{"compound": "chromium vanadium phosphide CrV3P4", "space_group": "#6", "system": "at the lattice parameters of CrMn3P4", "method": "HSE06 hybrid DFT", "average DOS within approximately ±0.2 eV of the Fermi level [states/eV per atom]": 0.363}
{"compound": "strontium magnesium niobium oxide Sr2MgNbO6", "space_group": "#12", "system": "under biaxial strain of -3% in the (001) plane", "method": "vdW-DF-cx", "average DOS within approximately ±0.2 eV of the Fermi level [states/eV per atom]": 0.730}